We ran r2SCAN on Os2TaAl (Fm-3m) and found that its G-modulus is 163 GPa and its Young modulus is 412 GPa.
When NiCe4Sb4 (I-42m) is calculated with r2SCAN (remark: the magnetic order is undecided), the net spin moment is 0.43 μB per atom.